KAlSnO$_{4}$ (#159) / PBEsol / electron effective mass m*: 0.46 mₑ